First-principles data

Within PBE0-D3(BJ) on r2SCAN+rVV10 geometries, one CO molecule in GeSe2 glass (remark: not checked against measurements; a learned potential made the glass; in some cells counted from a lower form of the glass) is found to have a solution energy at the lowest site (from the free gas, negative if bound, median over 5 cells) of -0.30 eV. Within r2SCAN on r2SCAN+rVV10 geometries, one Xe atom in hydrogenated a-Si containing 10 atomic percent hydrogen (represented by H12Si108) (remark: not checked against measurements; a learned potential made the glass) is found to have a solution energy at the lowest site (from the free gas, negative if bound, median over 5 cells) of 0.80 eV. One He atom in SnO2 glass was studied in r2SCAN on r2SCAN+rVV10 geometries (remark: not checked against measurements; a learned potential made the glass), where its solution energy at the lowest site (from the free gas, negative if bound, median over 5 cells) equals 0.34 eV. Within PBE0-D3(BJ) on r2SCAN+rVV10 geometries, one HF molecule in amorphous SiO2 of ordinary density, built by bond switching (remark: not checked against measurements; the glass is a bond-switching model) is found to have a solution energy at the lowest site (from the free gas, negative if bound, median over 5 cells) of -0.45 eV.